1. AlGa3P2As2 (Pm), +1.6% biaxial strain in the (001) plane, other dimensions held: GFN1-xTB (tight binding) strain energy 5.329 meV per atom, mean biaxial stress (tension positive) 2.272 GPa
2. MoWN2 (P3m1), -0.75% biaxial strain in the (11-20) plane: PBE cell volume per atom 12 Å^3/atom
3. AlInO3 (P63/mmc): PBEsol cell volume per atom 11 Å^3/atom
4. SnGeSiO6 (P2): MACE-MPA-0 (machine-learned potential) cell volume per atom 18 Å^3/atom